Calculated properties

Q: What does r²SCAN give for Fe3Co2PtNi6 (P3m1, No. 156)?
A: The a-axis length is 2.541 angstrom and the c-axis lattice parameter is 24.66 angstrom.

Q: What does r²SCAN give for Ti4FeNi (Cmmm, No. 65)?
A: The a-axis length is 4.207 angstrom, the lattice parameter b is 9.684 angstrom, the c-axis lattice parameter is 4.195 angstrom, the volumetric mass density is 5.947 g/cm³, the average nearest-neighbour interatomic distance is 2.578 angstrom and the shortest interatomic distance is 2.573 angstrom.

Task: estimate the HSE result for RaFAt (P4/nmm, No. 129).
Answer: a-axis length 4.821 angstrom and c-axis lattice parameter 8.610 angstrom

Task: estimate the r²SCAN result for a two-dimensional crystal of WReS3Se.
Answer: a-axis length 3.177 angstrom, lattice parameter b 5.624 angstrom, average nearest-neighbour interatomic distance 2.406 angstrom, thickness between the outermost atoms 3.262 angstrom and mean separation ⟨d⟩ between rhenium and its 6 closest neighbors 2.436 angstrom

Q: What does r²SCAN give for Zr4ZnInC2 (P-6m2, No. 187)?
A: The a-axis length is 3.337 angstrom and the c-axis lattice parameter is 14.73 angstrom.

Task: estimate the GGA-PBEsol result for the point defect P_O (site 5 of 5) in H2CuSeO5 (P-1, No. 2) (on 1 of 20 sublattice sites).
Answer: a-axis length 5.334 angstrom, lattice parameter b 5.493 angstrom, c-axis lattice parameter 7.807 angstrom, average nearest-neighbor distance at the doped site 2.217 angstrom and ΔV_atom/V_atom 3.522 %

Task: estimate the r²SCAN result for the point defect F_O (site 1 of 5) in CdZn7O8 (Pmm2, No. 25) (on 1 of 16 sublattice sites).
Answer: a-axis length 3.267 angstrom, lattice parameter b 13.23 angstrom, c-axis lattice parameter 4.625 angstrom, average of the 4 shortest interatomic distances from the doping site 2.182 angstrom and ΔV_atom/V_atom 1.851 %

Task: estimate the r²SCAN result for VCo7 (Fm-3m, No. 225) (remark: doubtful).
Answer: a-axis length 7.062 angstrom

Task: estimate the r²SCAN result for Mn2Fe5Co (I4/mmm, No. 139).
Answer: a-axis length 5.817 angstrom and c-axis lattice parameter 5.811 angstrom

Q: What does r²SCAN give for GeO2 (I4/m)?
A: The a-axis length is 9.753 angstrom and the c-axis lattice parameter is 2.864 angstrom.

Q: What does r²SCAN give for BaCaCdPAs (Cmc21)?
A: The a-axis length is 4.401 angstrom, the lattice parameter b is 17.51 angstrom, the c-axis lattice parameter is 7.191 angstrom, the volumetric mass density is 4.743 g/cm³, the average nearest-neighbour interatomic distance is 2.833 angstrom and the mean separation ⟨d⟩ between calcium and its 9 closest neighbors is 3.189 angstrom.

Q: What does r²SCAN give for Re substituting for Zn in LiNbO3-type ZnSnO3 (R3c) (1 in 8)?
A: The a-axis length is 5.320 angstrom, the c-axis lattice parameter is 14.23 angstrom, the average of the 3 shortest interatomic distances from the doping site is 2.007 angstrom and the ΔV_atom/V_atom is 3.477 %.